DFT results

When an O atom (in C5HF6O2; bonded to C, and to Zn of the surface) of reacted hexafluoroacetylacetone (enol) (split into C5HF6O2 (on In and Zn) and H (on O)) on bare non-crystalline InGaZnO4 (adsorbed at an areal density of 0.86/nm²) is calculated with r2SCAN on r2SCAN+rVV10 geometries (remark: one small patch, and a learned potential made the glass; other products may be lower), the Bader charge of O (ground state) is -1.18 e, the Bader charge of O (with the core hole, counting its charge) is -0.72 e and the adsorbate's gain of Bader electrons with the core hole (which overstates the charge transfer) is 0.26.
We ran r2SCAN on r2SCAN+rVV10 geometries on an O atom (bonded to H and C) of intact adsorbed acetic acid on bare α-Al2O3(0001) (coverage 0.73 per nm²) (remark: at best metastable, as a reacted form is lower; less sure, as electrons probably drifted into a level that the hole pulls down) and found that its Bader charge of O (with the core hole, counting its charge) is -0.71 e and its adsorbate's gain of Bader electrons with the core hole (which overstates the charge transfer) is 0.25.
When a surface O atom (bonded to H and Si, and to Hf of the adsorbate; 3.3 Å below the adsorbate-free surface's top heavy atom) beside intact adsorbed HfF4 on α-cristobalite SiO2 (101) with a trimethylsiloxy grafting density of 2.4 nm⁻² and a surface OH density of 2.4 nm⁻² (adsorbed at an areal density of 0.61/nm²) is calculated with r2SCAN on r2SCAN+rVV10 geometries (remark: one of several forms of this termination), the Bader charge of O (ground state) is -1.48 e and the Bader charge of O (with the core hole, counting its charge) is -0.90 e.
When Al(Ge) in rutile GeO2 (charge -1, atom: O with 2 Ge at 1.85 to 1.86 Å and 1 Al at 1.88 Å, 1.9 Å from the defect) is calculated with r2SCAN meta-GGA, the Bader charge of O (ground state) is -1.39 e and the change in the Bader charge of O (from the perfect crystal) is -0.10 e.
We ran r2SCAN on r2SCAN+rVV10 geometries on an O atom (bonded to 2 Si of the surface; accepting an H bond from O) of reacted H2O2 (split into O (on Si), OH (on Si) and H2O (with OH from the slab, with no bond to the surface)) on Si0.5Ge0.5(100) with all dimers as OH–Si–Ge–H, alternating in orientation along the row (adsorbed at an areal density of 0.82/nm²) (remark: one random arrangement of the alloy; other products may be lower) and found that its Bader charge of O (ground state) is -1.65 e, its Bader charge of O (with the core hole, counting its charge) is -0.98 e and its adsorbate's gain of Bader electrons with the core hole (which overstates the charge transfer) is 0.31.
When an O atom (in C11H21O2; bonded to C, and to Si of the surface; accepting an H bond from O) of reacted 2,2,6,6-tetramethyl-3,5-heptanedione (enol) (turned into C11H21O2 (with H from the slab, on Si)) on hydrogen-passivated Si(100)-2×1 surface with a single H on every dimer atom (adsorbed at an areal density of 0.42/nm²) is calculated with r2SCAN on r2SCAN+rVV10 geometries (remark: other products may be lower), the Bader charge of O (ground state) is -1.39 e, the Bader charge of O (with the core hole, counting its charge) is -0.83 e and the adsorbate's gain of Bader electrons with the core hole (which overstates the charge transfer) is 0.21.
We ran r2SCAN on r2SCAN+rVV10 geometries on an O atom (bonded to H and C, and to Ru of the surface; donating an H bond to O) of intact adsorbed acetylacetone (enol) on clean Ru(0001) surface (adsorbed at an areal density of 0.99/nm²) and found that its Bader charge of O (ground state) is -1.18 e, its Bader charge of O (with the core hole, counting its charge) is -0.78 e and its adsorbate's gain of Bader electrons with the core hole (which overstates the charge transfer) is 0.67.
We ran r2SCAN meta-GGA on Sn(Hf)-H(i) in monoclinic HfO2 (charge state +1) and found that its Bader charge of O (one atom 4.7 Å from the defect's centre) is -1.35 e and its Bader charge of O (one atom 5.1 Å from the defect's centre) is -1.34 e.
When F on O's site next to a vacancy of Sn in rutile SnO2 in P42/mnm (charge -3, atom: O with 2 Sn at 1.92 to 1.95 Å, 2.2 Å from the defect) is calculated with r2SCAN meta-GGA, the Bader charge of O (ground state) is -1.24 e and the change in the Bader charge of O (from the perfect crystal) is 0.05 e.
We ran r2SCAN on r2SCAN+rVV10 geometries on an O atom (in O4Ru; bonded to Ru, and to 3 Mo of the surface; one of 2 alike) of reacted RuO4 (split into O3Ru (on Mo) and O (on Mo)) on O(2×1)/Mo(110) with threefold-hollow adsorption at θ_O = 0.5 (adsorbed at an areal density of 0.89/nm²) (remark: other products may be lower) and found that its Bader charge of O (ground state) is -1.03 e, its Bader charge of O (with the core hole, counting its charge) is -0.74 e, its adsorbate's gain of Bader electrons with the core hole (which overstates the charge transfer) is 0.77 and its range of the initial-state O 1s shifts over the like atoms (highest less lowest) is 0.24 eV.
When O(i) in cubic AlRh in No. 221 (O at its preferred site, with 2 Al in its coordination shell) is calculated with r2SCAN meta-GGA, the Bader charge of O is -1.52 e and the Bader volume of O is 9.8 Å³.
When an O atom (in C5H7O2; bonded to C, and to Mg of the surface; accepting an H bond from O; one of 2 alike) of reacted acetylacetone (enol) (split into C5H7O2 (on Mg) and H (on O)) on bare MgO(100) surface (adsorbed at an areal density of 0.71/nm²) is calculated with r2SCAN on r2SCAN+rVV10 geometries (remark: other products may be lower), the Bader charge of O (ground state) is -1.29 e, the Bader charge of O (with the core hole, counting its charge) is -0.76 e and the adsorbate's gain of Bader electrons with the core hole (which overstates the charge transfer) is 0.10.
When an O atom (bonded to 3 Co of the surface) of the adsorbed product of the step MoO2Cl2 → MoOCl2* + O* on clean Co(0001) surface (adsorbed at an areal density of 1.19/nm²) is calculated with r2SCAN on r2SCAN+rVV10 geometries (remark: the product may have lower forms), the Bader charge of O (ground state) is -0.96 e, the Bader charge of O (with the core hole, counting its charge) is -0.71 e, the local spin moment of O (ground state) is 0.22 μB, the local spin moment of O (with the core hole) is 0.10 μB and the adsorbate's gain of Bader electrons with the core hole (which overstates the charge transfer) is 0.78.
We ran r2SCAN meta-GGA on Cl on O's site next to interstitial O in monoclinic ZrO2 in P21/c (charge -1, on the O site with 3 Zr at 2.05 to 2.16 Å) and found that its Bader charge of O (one atom 2.9 Å from the defect's centre) is -1.29 e, its Bader charge of O (one atom 3.1 Å from the defect's centre, the lower in value of 2 sorts there) is -1.35 e, its Bader charge of O (one atom 3.1 Å from the defect's centre, the higher in value of 2 sorts there) is -1.29 e, its Bader charge of O (one atom 3.2 Å from the defect's centre, the lower in value of 2 sorts there) is -1.35 e, its Bader charge of O (one atom 3.2 Å from the defect's centre, the higher in value of 2 sorts there) is -1.27 e and its Bader charge of O (one atom 3.3 Å from the defect's centre) is -1.29 e.
When an O atom (in ClMoO2; bonded to Mo) of the adsorbed product of the step O-H* + MoO2Cl2 → O-MoO2Cl* + HCl on hydroxylated wurtzite ZnO(0001) with a bridging OH density of 5.6 × 10¹⁴ cm⁻² (adsorbed at an areal density of 0.92/nm²) is calculated with r2SCAN on r2SCAN+rVV10 geometries (remark: the slab has an unscreened polarization field; the product may have lower forms), the Bader charge of O (ground state) is -0.82 e.
We ran r2SCAN meta-GGA on Hf(In)-V(In) in bixbyite In2O3 in No. 206 (charge -2, on the In site with 6 O at 2.18 Å and the In site with 6 O at 2.13 to 2.23 Å, atom: O with 3 In at 2.04 to 2.13 Å, 2.5 Å from the defect) and found that its Bader charge of O (ground state) is -1.25 e and its change in the Bader charge of O (from the perfect crystal) is 0.04 e.
We ran r2SCAN on r2SCAN+rVV10 geometries on an O atom (bonded to H and C; donating an H bond to O) of gaseous 2,2,6,6-tetramethyl-3,5-heptanedione (enol) (Hthd) (isolated molecule) and found that its Bader charge of O (ground state) is -1.23 e and its Bader charge of O (with the core hole, counting its charge) is -0.73 e.
We ran r2SCAN meta-GGA on Cl(O)-N(O) in β-Ga2O3 (0 charge state, on two oxygen sites, the first with 3 gallium neighbors at 1.84–1.94 Å, the second with 4 at 1.87–2.07 Å) and found that its Bader charge of O (mean over 4 atoms 3.8 Å from the defect's centre) is -1.30 e, its Bader charge of O (mean over 2 atoms 3.9 Å from the defect's centre) is -1.28 e and its Bader charge of O (one atom 4.4 Å from the defect's centre) is -1.30 e.
We ran r2SCAN meta-GGA on Si(La) in hexagonal La2O3 (charge state +1) and found that its Bader charge of O (mean over 2 atoms 1.6 Å from the defect's centre) is -1.56 e, its Bader charge of O (mean over 2 atoms 1.7 Å from the defect's centre) is -1.54 e, its Bader charge of La (mean over 3 atoms 3.3 Å from the defect's centre) is 2.09 e, its Bader charge of O (one atom 3.6 Å from the defect's centre) is -1.40 e, its Bader charge of O (mean over 2 atoms 3.7 Å from the defect's centre) is -1.40 e and its Bader charge of La (mean over 5 atoms 4.0 Å from the defect's centre) is 2.12 e.
We ran r2SCAN on r2SCAN+rVV10 geometries on an O atom (bonded to C and Ti; one of 4 alike) of gaseous tetraethoxotitanium (Ti(OEt)4) (isolated-molecule calculation) and found that its Bader charge of O (ground state) is -1.17 e, its Bader charge of O (with the core hole, counting its charge) is -0.69 e and its range of the initial-state O 1s shifts over the like atoms (highest less lowest) is 0.34 eV.
We ran r2SCAN meta-GGA on H(i)-H(i) in tetragonal HfSiO4 in No. 141 (charge 0, atom: O with 1 Si at 1.62 Å and 2 Hf at 2.21 to 2.28 Å, 1.9 Å from the defect) and found that its Bader charge of O (ground state) is -1.49 e and its change in the Bader charge of O (from the perfect crystal) is -0.01 e.
When Ge(Y) in cubic Y2O3 (charge -1, on the Y site with 6 O at 2.28 Å, atom: O with 1 Ge at 2.01 Å and 3 Y at 2.26 to 2.33 Å, 2.0 Å from the defect) is calculated with r2SCAN meta-GGA, the Bader charge of O (ground state) is -1.43 e and the change in the Bader charge of O (from the perfect crystal) is 0.04 e.
When an O atom (bonded to H and C) of intact adsorbed acetic acid on bare Cu(111) (coverage 1.14 per nm²) is calculated with r2SCAN on r2SCAN+rVV10 geometries, the Bader charge of O (ground state) is -1.23 e, the Bader charge of O (with the core hole, counting its charge) is -0.80 e and the adsorbate's gain of Bader electrons with the core hole (which overstates the charge transfer) is 0.60.
When an O atom (bonded to Si and Ti of the surface) of reacted O2 (split into 2 × O (on Si and Ti)) on bare C54-TiSi2(001) (coverage 0.64 per nm²) is calculated with r2SCAN on r2SCAN+rVV10 geometries (remark: the thin slab distorts; the surface is metastable, as it has a lower form; other products may be lower), the Bader charge of O (ground state) is -1.39 e, the Bader charge of O (with the core hole, counting its charge) is -0.87 e and the adsorbate's gain of Bader electrons with the core hole (which overstates the charge transfer) is 0.50.